Calculated properties

At the r²SCAN level, YGaTeO6 (P-31c) shows an elastic shear modulus of 78.4 GPa, a Young's modulus of 202 GPa, a Poisson's coefficient ν of 0.29, a density of 5.76 g/cm³, a bulk modulus under hydrostatic loading of 157 GPa and an elastic anisotropy (universal index) of 0.58.
At the r²SCAN level, CeCoIn5 (P4/mmm) shows a Re ε_r at 633 nm wavelength of -1.8 and an imaginary dielectric function ε_2(633 nm) of 29.
According to r2SCAN+rVV10, SrBi5 (Cmmm) has a DOS at the Fermi level of 0.48 per eV per atom.
According to r2SCAN+U+rVV10, cobalt(II) bromide (P-3m1) has a conduction-band density-of-states effective mass of 18 m_0, an effective conduction band density of states (300 K) of 2e+21 per cm³, an energy offset of the next same-spin conduction band of 0.40 eV, a valence-band hole effective mass of 2.5 m_0, a m*_DOS,h of 6.6 m_0 and a N_V (300 K) of 4.2e+20 per cm³.
At the r²SCAN level, In3Ga4Sn (Pmmn) shows an interband ε_2 at 0.5 eV of 215, an interband ε_2 at 0.75 eV of 141, an interband ε_2 at 1 eV of 95, an interband ε_2 at 1.25 eV of 64, an interband ε_2 at 1.5 eV of 45 and an interband ε_2 at 2 eV of 24.
At the r²SCAN level, Zr2CN (R-3m) shows a resistivity × MFP, worst axis of 11.0 ×10⁻¹⁶ Ω m².
At the r²SCAN level, RbNa6Hg4 (P-6m2) shows a resistivity × MFP, worst axis of 41.7 ×10⁻¹⁶ Ω m².
According to r2SCAN+rVV10 shifted to the HSE06 gap, Mg(HSO4)2·H2O (P21/c) has a refractive index along c* at a wavelength of 589 nm of 1.54, a real part of the refractive index for E ∥ a at 589 nm of 1.58 and a real part of the refractive index for E ∥ b at 589 nm of 1.58.
At the r2SCAN+rVV10 level, ordered Y2Sn0.25Ge0.75Te (R-3m) shows an optical absorption per unit volume of a small spherical particle in water between 400 and 700 nm of 14 μm²/μm³ and an optical absorption per unit volume of a small spherical particle in water between 700 and 1350 nm of 5.5 μm²/μm³.
At the r²SCAN level, CaIrZnSn (Cmc21) shows an elastic shear modulus of 32.0 GPa, a Young's modulus of 83.2 GPa, a Poisson's coefficient ν of 0.30, a density of 8.45 g/cm³, a bulk modulus under hydrostatic loading of 65.0 GPa and an elastic anisotropy (universal index) of 1.3.
At the r²SCAN level, ThH2Po (Pmmn) shows a mean atoms-in-molecules (AIM) charge on Th of 2.10 e, a mean atoms-in-molecules (AIM) charge on H of -0.62 e and a mean atoms-in-molecules (AIM) charge on Po of -0.86 e.
At the HSE level, pyrochlore Tm2Mn2O7 (remark: 4f moments left out) shows a highest Mn on-site moment magnitude within atom-centered spheres of 2.70 Bohr magnetons.
According to r²SCAN, EuGaSn (P6_3/mmc) has a resistivity × MFP, worst axis of 96.2 ×10⁻¹⁶ Ω m².
At the r2SCAN+rVV10 level, C14H18Cl4MoN2 (C2/m) shows an EFG V_zz (N) of -4.69 ×10²¹ V/m², an EFG asymmetry parameter η at the N site of 0.11, a size of the N NMR quadrupolar coupling C_Q of 2.32 MHz, a highest pure quadrupole resonance frequency of nitrogen of 1.80 MHz, an EFG V_zz (Mo) of -16.5 ×10²¹ V/m² and an EFG asymmetry parameter η at the Mo site of 0.03.
At the r²SCAN level, HfTiMoCu (F-43m) shows an optical absorption per unit volume of a small spherical particle in water between 400 and 700 nm of 13 μm²/μm³ and an optical absorption per unit volume of a small spherical particle in water between 700 and 1350 nm of 3.9 μm²/μm³.
According to r²SCAN, CeRh6Ge4 (P-6m2) has a cerium 5d occupation number per atom of 2.2, a Ce 5d-band center vs. E_F (occupied states) of -2.98 eV, a cerium 4f occupation number per atom of 1.1, a Ce 4f-band center vs. E_F (occupied states) of -0.53 eV, a rhodium 4d occupation number per atom of 8.4 and a Rh 4d-band center vs. E_F (occupied states) of -2.70 eV.
According to r²SCAN, K3Sb4O10(BO3) (P-1) has a boron 2p occupation number per atom of 1.1, a centre of gravity of the occupied B 2p states with respect to the top of the valence band of -4.38 eV, an oxygen 2p occupation number per atom of 5.1 and a centre of gravity of the occupied O 2p states with respect to the top of the valence band of -2.31 eV.
According to r2SCAN+SOC, SrCr2As2 (I4/mmm) has a magnetocrystalline anisotropy K of 0.72 MJ/m³ and an E_MAE of 0.23 meV per magnetic atom.
According to r²SCAN, WRuZn (P4/nmm) has a mean atomic volume of 14.4 A^3/atom.
At the r²SCAN level, LaAu3Al (P6_3/mmc) shows an optical absorption per unit volume of a small spherical particle in water between 400 and 700 nm of 20 μm²/μm³ and an optical absorption per unit volume of a small spherical particle in water between 700 and 1350 nm of 5.4 μm²/μm³.
According to r2SCAN+rVV10, Na2Pd(OH)6 (P-3) has a VB1–VB2 splitting of 0.32 eV.
At the r2SCAN+U level, FeVO4·H2O (P-1) shows a dE_g/dP of 6.8 meV/GPa, a calculated derivative of the band gap with respect to ln V of -0.41 eV, a calculated V(∂E_g^dir/∂V) of -0.18 eV, a volume dependence of the magnetic moment, ∂ln m/∂ln V of 0.03 and a bulk modulus under hydrostatic loading of 59.7 GPa.
At the r2SCAN+U level, RbUO3 (Pm-3m) shows a C11 of 296 GPa, a C12 of 70.2 GPa and a C44 of 57.4 GPa.
At the r²SCAN level, MgCo2Si (P4/mmm) shows an elastic shear modulus of 99.6 GPa, a Young's modulus of 242 GPa, a Poisson's coefficient ν of 0.22, a density of 6.01 g/cm³, a bulk modulus under hydrostatic loading of 138 GPa and an elastic anisotropy (universal index) of 0.45.
At the r2SCAN+rVV10 level, C4H8Cl3MnN (Cmc2_1) shows a net magnetization of 0.00 μ_B/atom.
At the r²SCAN level, Sc3Rh2In (P4/mmm) shows a CIE 1976 lightness of 73, a color coordinate a* of 0.00, a CIELAB b* (+ yellow, − blue) of 7 and a chroma (C*_ab) of 7.
According to r2SCAN+rVV10, rubidium tetraiodozincate (P2_1/m) has a rubidium 4p occupation number per atom of 6.0, a centre of gravity of the occupied Rb 4p states with respect to the top of the valence band of -10.02 eV, a zinc 3d occupation number per atom of 10, a centre of gravity of the occupied Zn 3d states with respect to the top of the valence band of -6.03 eV, an iodine 5p occupation number per atom of 5.6 and a centre of gravity of the occupied I 5p states with respect to the top of the valence band of -1.20 eV.
At the r²SCAN level, Zr3Co4As4 (Pm) shows a plasma frequency ω_p of 1.01 eV, a v_F,rms of 1.32 ×10⁵ m/s, a ρλ of 72.4 ×10⁻¹⁶ Ω m², a minimum plasma frequency of 0.48 eV, an ω_p,max of 1.37 eV and an electrical resistivity times electron mean free path (ρ·λ) for transport along the best axis of 45.7 ×10⁻¹⁶ Ω m².
According to r²SCAN, RhPd2In3 (P4/mmm) has a shortest Rh–In bond length of 2.79 Å and a shortest Pd–In bond length of 2.82 Å.
At the r²SCAN level, Li6OCl4 (R-3c) shows a mean atoms-in-molecules (AIM) charge on Li of 0.90 e, a mean atoms-in-molecules (AIM) charge on O of -1.73 e and a mean atoms-in-molecules (AIM) charge on Cl of -0.92 e.
At the r²SCAN level, Sc4IrZn (F-43m) shows a scandium 3d occupation number per atom of 1.9, a Sc 3d-band center vs. E_F (occupied states) of -1.53 eV, an iridium 5d occupation number per atom of 8.2, an Ir 5d-band center vs. E_F (occupied states) of -3.05 eV, a zinc 3d occupation number per atom of 9.9 and a Zn 3d-band center vs. E_F (occupied states) of -7.05 eV.
According to r2SCAN+rVV10, K2NaTlP2 (Ibam) has a potassium 3p occupation number per atom of 6.0, a centre of gravity of the occupied K 3p states with respect to the top of the valence band of -14.54 eV, a thallium 6s occupation number per atom of 1.2, a centre of gravity of the occupied Tl 6s states with respect to the top of the valence band of -6.41 eV, a thallium 6p occupation number per atom of 1.8 and a phosphorus 3p occupation number per atom of 4.3.